First-principles data

RPBE//rev-vdW-DF2 gives Mo(321) with adsorbed BI$_{3}$ (remark: the same calculation in rev-vdW-DF2 missed its lab check on binding energies; an adsorbate has partly split; some starts fell apart, so it may be short-lived) an adsorption Gibbs free energy ΔG$_{ads}$(T, p) at T = 200 °C and p = 10 Pa, harmonic approximation of 0.47 eV, an adsorption Gibbs free energy ΔG$_{ads}$(T, p) at T = 300 °C and p = 10 Pa, harmonic approximation of 0.71 eV and an adsorption Gibbs free energy ΔG$_{ads}$(T, p) at T = 400 °C and p = 10 Pa, harmonic approximation of 0.95 eV.